| compound | case | method | remark | O K-edge XAS peak cross-section (1st of 4 peaks) [Mb] | O K-edge XANES peak height (absolute cross section, 2nd of 4 peaks) [Mb] | oxygen K-edge X-ray absorption cross section at peak 3 of 4 [Mb] | peak absorption cross section σ_peak at the oxygen K edge (4th peak out of 4) [Mb] |
|---|---|---|---|---|---|---|---|
| InGaZnO4 (amorphous, quench rate = 270 K/ps) | O atom (neighbours Zn at 2.01 Å (which has 4 O), Zn at 2.03 Å (4 O), Zn at 2.03 Å (4 O), In at 2.06 Å (5 O)), defect-free, quenched sample 5, 1 eV broadening, energy scale calibrated to ZnO's measured peak | r2SCAN with half a core hole | not checked against measurements; a learned potential made the glass | 0.94 | 0.94 | 1.18 | 0.46 |